| crystal | symmetry | functional | plasma energy of the free electrons [eV] |
|---|---|---|---|
| cubic perovskite BaNbO3 | Pm-3m | r2SCAN, from the optical spectrum | 4.67 |
| YPt₂Al₂ | I4/mmm | r2SCAN, from the optical spectrum | 6.28 |
| Y₄NiZn₃ | Im3̄m | r2SCAN, from the optical spectrum | 3.58 |
| MgPd₂Sn | I4/mmm | r2SCAN, from the optical spectrum | 6.69 |